Simulation summary

| Crystal | Space group | System | Functional | Remark | Relative energy vs. the C2/m polymorph [meV atom⁻¹] |
|---|---|---|---|---|---|
| TiO | P-6m2 | - | PBEsol | - | 31.29 |
| AlSn | P-6m2 | - | r2SCAN | doubtful: it includes the strain energy of another functional's geometry | 25.00 |
| AlCu | Pm-3m | - | EAM (force field) | - | 71.52 |
| rutile titanium dioxide | - | - | PBE | doubtful: it includes the strain energy of another functional's geometry | 36.00 |
| MgZnO2 | R-3m | - | r2SCAN | doubtful: it includes the strain energy of another functional's geometry | 2.63 |
| trigonal selenium | - | - | PET-MAD-S 1.6 (machine-learned potential) | doubtful: it includes the strain energy of another functional's geometry | -235.8 |
| rhombohedral barium bismuthate | - | - | r2SCAN | doubtful: it includes the strain energy of another functional's geometry | 0.82 |
| tantalum pentoxide (Ta2O5) | C2/m | C2 before optimization | PBE | - | 0.00 |
| zincblende SiGe | - | - | optB88-vdW | doubtful: it includes the strain energy of another functional's geometry | 10.85 |
| NiFe | Pm-3m | - | LDA | doubtful: it includes the strain energy of another functional's geometry | 127.8 |
| vanadium dioxide (VO2) | Pnma | - | SCAN | doubtful: it includes the strain energy of another functional's geometry | 43.27 |
| NaIn | Pm-3m | - | LDA | doubtful: it includes the strain energy of another functional's geometry | 24.90 |
| Mg3ZnO4 | Cmmm | - | PBE | - | 0.85 |
| Ga2O3 | R-3 | - | BLYP | doubtful: it includes the strain energy of another functional's geometry | 109.5 |
| aluminum tantalate (AlTaO4) | Cmmm | - | r2SCAN+rVV10 | doubtful: it includes the strain energy of another functional's geometry | 31.52 |
| BiI | P63/mmc | - | PBE | doubtful: it includes the strain energy of another functional's geometry | 710.1 |
| indium monotelluride (InTe) | P6_3/mmc | - | LDA | - | -17.37 |
| MgAg2 | P6_3/mmc | - | PET-OMAD-S (machine-learned potential) | - | 22.15 |
| baddeleyite-type hafnium oxide | - | - | MACE-MPA-0 (machine-learned potential) | - | -46.08 |
| ilmenite-type MgGeO3 | R-3 | - | optB88-vdW | - | -106.8 |